Compound; Symmetry; System; Method; Remark; Result
amorphous In-Ga-Zn oxide (In:Ga:Zn = 1:4:1); -; "O atom (bonded to 4 Ga; 2.88 Å from the defect) at an O vacancy holding one H (charge -1; as H on metal; the missing O was bonded to 3 Ga; nearest metals Ga at 1.8 Å, Ga at 2.2 Å, Ga at 2.4 Å, Ga at 2.8 Å and Zn at 3.2 Å)"; r2SCAN meta-GGA; "such values missed their lab check; a learned potential made the glass; it may ionize in a larger cell; metals trap two of the electrons, and in HSE06 such forms are almost never as stable as charge +1"; "NQCC C_Q for ¹⁷O 2.64 MHz; asymmetry parameter η of the electric field gradient tensor 0.84"
4H-SiC; P63mc; As on Si's site next to F on C's site, in its lowest form at each charge; DD-r²SCAN; not checked against measurements; "relaxation volume of the defect with charge 0 8.8 Å^3; slope of the defect formation energy versus biaxial strain in the (001) plane (tensile positive) for charge state 0 -58 meV/%; dE_f/dε for uniaxial stress ∥ [100] (ε > 0 in tension, q = 0, min. over orientations) -103 meV/%; maximum ∂E_form/∂ε over orientations, uniaxial tension along [100] with lateral relaxation, charge state 0 113 meV/%"
high-temperature V3O5; C2/c; -; RPBE//rev-vdW-DF2; "not checked against measurements; open d shells are described poorly without a U"; "Gibbs free energy of formation at 200 °C from solid V and O₂ gas at 1 bar (harmonic approximation) -1.859 eV/atom; Gibbs free energy of formation at 300 °C from solid V and O₂ gas at 1 bar (harmonic approximation) -1.800 eV/atom; Gibbs free energy of formation at 400 °C from solid V and O₂ gas at 1 bar (harmonic approximation) -1.742 eV/atom"
CH₃N adsorbed on the Al-terminated Al₃Ti(110) surface; -; -; rev-vdW-DF2; -; "net Bader charge of the adsorbate -1.56 e; ΔWF on adsorption, 1.4 nm² per adsorbate -0.17 eV; harmonic ν_max of the adsorbate 2941 cm-1"